DFT (r2SCAN) run on dititanium nitride (Ti₂N) in P4₂/mnm, one Ar atom captured by the N monovacancy, Ar next to 6 Ti (remark: not checked against measurements) finished: binding energy of interstitial Ar to the vacancy (positive if they attract, without zero-point energy) = 1.11 eV, binding energy of interstitial Ar to the vacancy (positive if they attract, with zero-point energy) = 1.10 eV
RPBE on rescaled r²SCAN geometries run on TiAlN2 in I41/amd, Ar trapped at a vacancy of Al, Ar next to 6 N and 3 Ti and 5 Al, one Ti atom moved from its own site to a site of Al (remark: not checked against measurements; the small cell strains the interstitial, raising its energy; the lone vacancy reconstructs, with one Ti atom moved from its own site to a site of Al) finished: binding energy of interstitial Ar to the vacancy (positive if they attract, without zero-point energy) = 4.84 eV, binding energy of interstitial Ar to the vacancy (positive if they attract, with zero-point energy from r2SCAN) = 4.83 eV
DFT (r2SCAN) run on dinickel silicide (Ni₂Si) in Pnma, one Ar atom captured by the Si monovacancy, Ar next to 10 Ni and 2 Si (remark: not checked against measurements; the whole cell distorts with the interstitial, so it may depend much on the cell's size; the small cell strains the interstitial, raising its energy) finished: binding energy of interstitial Ar to the vacancy (positive if they attract, without zero-point energy) = 4.93 eV, binding energy of interstitial Ar to the vacancy (positive if they attract, with zero-point energy) = 4.94 eV